First-principles data

DFT-r2SCAN gives the (110) tetragonal pentaniobium trisilicide surface (I4/mcm) (terminated by 2 Nb over Si) a work function φ of 3.96 eV.
DFT-r2SCAN predicts that the (0001) hexagonal molybdenum monophosphide surface (terminated by half a plane of P over Mo) has a work function φ of 5.44 eV.